DFT results

r2SCAN gives a 2D sheet of WMoO$_{6}$ (+1.6% biaxial strain in its plane) (remark: doubtful) an electron affinity χ of 6.71 eV.

PBE predicts that a 2D sheet of W$_{2}$MoS$_{3}$Se$_{3}$ (remark: doubtful) has an electron affinity χ of 3.72 eV.

PBEsol gives a 2D sheet of GeSe (+1.5% biaxial strain in its plane) an electron affinity χ of 3.54 eV.

PBE gives a 2D sheet of TiSnS$_{4}$ an electron affinity χ of 6.33 eV.

r2SCAN+D4 gives a sheet of Sb2Se2Te an electron affinity χ of 4.66 eV.

HSE06 predicts that a 2D sheet of NiCl$_{2}$ has an electron affinity χ of 3.88 eV.

PBEsol gives a 2D sheet of ScSbSe$_{2}$Te (+2% biaxial strain in its plane) (remark: doubtful) an electron affinity χ of 4.31 eV.

rVV10 gives a 2D sheet of W$_{2}$Te$_{3}$S (+3% biaxial strain in its plane) (remark: doubtful) an electron affinity χ of 4.29 eV.

PBE+D3(BJ) gives a sheet of In6Se5S (+2% uniaxial strain along a shortest lattice vector, other dimensions held) (remark: doubtful) an electron affinity χ of 4.38 eV.

revPBE gives a 2D sheet of YInTe$_{2}$Cl$_{2}$ (+4.8% biaxial strain in its plane) (remark: doubtful) an electron affinity χ of 4.02 eV.

SCAN gives a 2D sheet of Ga$_{2}$Sb$_{2}$S$_{3}$Te$_{3}$ (on the lattice of Sc2Sb2S3Te3) (remark: doubtful) an electron affinity χ of 4.78 eV.

WC gives a 2D sheet of PbSeO$_{3}$ an electron affinity χ of 2.27 eV.

PBEsol predicts that a 2D sheet of BN has an electron affinity χ of 1.26 eV.

LDA gives a 2D sheet of Pt$_{2}$SSe$_{2}$Te (remark: doubtful) an electron affinity χ of 5.02 eV.

r2SCAN predicts that a 2D sheet of SnO (+1.2% biaxial strain in its plane) has an electron affinity χ of 2.30 eV.

PW91 gives a 2D sheet of BiSBr an electron affinity χ of 5.12 eV.